With optB88-vdW//rev-vdW-DF2, we obtain for ligand dissociation Ir(C2H4)(acac)* → acac* + Ir(C2H4)* on the (211) facet of Ir (acac: acetylacetonate) (remark: this method puts whole depositions too far uphill) a reaction energy (each species adsorbed separately) of -0.55 eV.

With r²SCAN+rVV10, we obtain for an unsupported (110) nanosheet comprising 16 cationic layers of m-HfO2 (P21/c) (uncovered surfaces) (remark: not checked against measurements) a surface stress along the cell's 5.25 Å edge (positive if tensile) of -2.29 N/m, a surface stress perpendicular to the cell's 5.25 Å edge (positive if tensile) of 1.62 N/m and a magnitude of the shear surface stress along the cell's 5.25 Å edge of 0.24 N/m.

Calculations on the reaction Hf(OtBu)4 → Hf(OtBu)3* + OtBu* (Hf(OtBu)4 = tetrakis(tert-butoxo)hafnium) at a full inhibitor layer of acetic acid (bound by AcOH → C2H3O2* + ½ H2; 7.6 per nm²) on clean (0001) facet of Ru (surface cell area 1.57 nm², p = 10 Pa) with transition-state theory on r²SCAN+rVV10 (remark: not checked against measurements; a surface atom is drawn up, over an unknown barrier; from a constrained structure, not a true saddle; the final products' energy is unknown; the inhibitors move aside, over an unknown barrier; with estimated vibrations) yield a log10 of the net rate per site in s⁻¹, ignoring competing reactions (150 °C) of -83.7, a log10 of the net rate per site in s⁻¹, ignoring competing reactions (250 °C) of -68.7 and a log10 of the net rate per site in s⁻¹, ignoring competing reactions (350 °C) of -58.5.

With transition-state theory on HSE06-D3(BJ)//r²SCAN+rVV10, we obtain for the reaction Si3H8(g) + H* → Si2H5* + SiH4(g) (exchange with a surface group; the molecule's Si atom gives one of its own H atoms to the leaving group, and takes the surface's) at a surface Si atom at a step's edge on hydrogen-covered silicon (001)-2×1 surface containing nonrebonded SB steps (in-plane supercell area 4.73 nm²) (remark: not checked against measurements) a log10 of the rate of crossing the barrier in s⁻¹ (from the gas at 1 Torr, per free site, 400 °C) of -6.8, a log10 of the rate of crossing the barrier in s⁻¹ (from the gas at 1 Torr, per free site, 600 °C) of -4.9, a log10 of the rate of crossing the barrier in s⁻¹ (from the gas at 1 Torr, per free site, 800 °C) of -3.6, a log10 of the rate of crossing the barrier in s⁻¹ (from the gas at 1 Torr, per free site, 1000 °C) of -2.7, a log10 of the rate constant of crossing the barrier in s⁻¹ (from the adsorbed state, 400 °C) of 0.5 and a log10 of the rate constant of crossing the barrier in s⁻¹ (from the adsorbed state, 600 °C) of 3.2.

Calculations on a Cl atom (in CH3Cl3Ta; bonded to Ta; accepting an H bond from O; one of 3 alike) of the adsorbed product of the step O-TaCl4* + AlMe3 → O-TaMeCl3* + AlMe2Cl (earlier: TaCl5 binds at O-H and loses Cl as HCl) on α-cristobalite SiO2(101) surface with 4.9 single silanol groups per nm² (adsorbed at a surface density of 0.61 × 10¹⁴ per cm²) with r²SCAN ΔSCF on r²SCAN+rVV10 geometries (remark: its lab check passed, but had no case like this; the product may have lower forms) yield a core-level Cl 2p3/2 binding energy (from the vacuum level of the adsorbate-free surface, calibrated to one measured line) of 204.97 eV.

Calculations on the reaction MoF6* + AlH3* → MoF5* + AlH3F* on Mo(110) with RPBE//rev-vdW-DF2 (remark: an adsorbed state has a lower form, perhaps behind a barrier; only an estimate, as no saddle converged; a reactant or product has no intact minimum; further bonds break past the saddle) yield an activation barrier from the separately adsorbed reactants of 1.28 eV.

With r2SCAN meta-GGA, we obtain for C on N's site next to C on Si's site in β-Si3N4 (space group P63/m) (charge +3, on the N site with 3 Si at 1.73 to 1.74 Å) a Bader charge of N (one atom 1.9 Å from the defect's centre) of -1.76 e, a Bader charge of N (one atom 2.0 Å from the defect's centre) of -1.79 e, a Bader charge of N (one atom 2.1 Å from the defect's centre) of -1.82 e, a Bader charge of Si (one atom 2.3 Å from the defect's centre) of 2.94 e, a Bader charge of N (one atom 2.9 Å from the defect's centre) of -2.28 e and a Bader charge of N (mean over 3 atoms 3.1 Å from the defect's centre) of -2.31 e.

With optB88-vdW//rev-vdW-DF2, we obtain for the elementary step C2H5* + * → CH3* + CH2* on Si-terminated CoSi2(111) (remark: the same calculation in rev-vdW-DF2 missed its lab check) an activation barrier from the adsorbed reactant of 1.79 eV.

With harmonic transition-state theory on rev-vdW-DF2, we obtain for the Al(CH3)3* fragmentation step giving Al(CH3)2* + CH3* on an Cu(111) slab (remark: this method missed its lab check on barriers; only an estimate, as no saddle converged) a log10 of the forward rate constant in s⁻¹ (200 °C) of 10.6, a log10 of the forward rate constant in s⁻¹ (300 °C) of 11.0, a log10 of the forward rate constant in s⁻¹ (400 °C) of 11.3, a log10 of the backward rate constant in s⁻¹ (300 °C, per site at unit coverages) of 11.2 and a log10 of the reaction probability per collision from the gas (300 °C) of 0.0.

With r2SCAN meta-GGA, we obtain for an O atom (bonded to 1 Ga and 2 Zn; to 1 In, 1 Ga and 2 Zn without the defect; 3.00 Å from the defect) at an O vacancy (charge +2; the missing O was bonded to 1 Ga and 2 Zn; nearest metals Zn at 2.2 Å, Ga at 2.5 Å, Zn at 2.8 Å, Ga at 3.1 Å and Ga at 3.5 Å) in amorphous form of InGaZnO4 (remark: not checked against measurements; a learned potential made the glass; without the cell's charged background, about 0.2 eV higher per unit of positive charge; with the core hole its sign may differ) an initial-state O 1s binding-energy shift (relative to its element's mean in the defect-free film) of -0.11 eV and an initial-state O 1s binding-energy shift (relative to the same atom without the defect) of -0.12 eV.

With RPBE on rescaled rev-vdW-DF2 geometries, we obtain for As in place of one Si atom 5.1 Å below the Si-terminated C49-TiSi2(021) surface (axes a < c < b) (remark: the same calculation in rev-vdW-DF2 missed its lab check on pure metals; the real surface would probably be partly covered by its own adatoms) a substitution energy (As taken from gaseous AsH3 minus 3/2 H2, Si returned to solid Si) of -0.01 eV.

With HSE06 on r²SCAN geometries, we obtain for nitrogen-doped Si3Ge (P-4m2) containing 7.5×10²⁰ cm⁻³ of substitutional N_Si (2.08% of that sublattice) (ordered alloy, periodic array of neutral dopants, site beside 4 Si, at the undoped r2SCAN lattice, site symmetry m, no spin-orbit coupling) (remark: not checked against measurements) a share of the conduction band edge on N of 0.0 % and a spin splitting of the conduction band edge (minority minus majority) of 0.016 eV.